Calculated properties

## InAlP2 (P-4m2), O on P's site
HSE06 results
nearest-neighbour O–Al distance, charge state +1: 1.79 angstrom
magnitude of the O displacement from its lattice site for defect charge +1: 0.53 angstrom
nearest-neighbour O–Al distance, charge state -1: 1.76 angstrom
magnitude of the O displacement from its lattice site for defect charge -1: 0.96 angstrom